DFT results

r2SCAN+D3(BJ) run on zirconium trisulfide (#11), under uniaxial strain of -1.5% in the [010] direction finished: longest distance from Zr to its first shell of neighbours = 2.725 Å, mean transverse strain = 0.367 %